Calculated properties

Task: estimate the DFT-r2SCAN result for the (110) facet of CuZnAs (copper zinc arsenide) (space group F4̄3m) (6.1 Å film).
Answer: theoretical bandgap 0.00 eV

Task: estimate the HLE16 result for Co replacing Zn in B4 zinc oxide (1 in 24).
Answer: M_tot per cell 3.023 μB and maximum atom-resolved spin moment 2.535 μB

Q: What does DFT-HSE06 give for the (100) surface of V3PtN (space group C2/m) (17.6 Å film)?
A: The DOS within ~0.2 eV of E_F is 0.529 states/eV per atom.

Q: What does DFT-r2SCAN give for the (112̄0) facet of ZrTa₂NbN₄ (zirconium tantalum niobium nitride) (space group P6̄m2) (6.0 Å film)?
A: The specific surface energy is 2.59 J m-2.